{"compound": "Sr₃Ag₂Au₃", "space_group": "Cmcm, #63", "method": "r²SCAN", "cell volume per atom [Å³/atom]": 26.3}
{"compound": "Mg3InAl", "space_group": "Pnma", "method": "r²SCAN", "cell volume per atom [Å³/atom]": 21.0}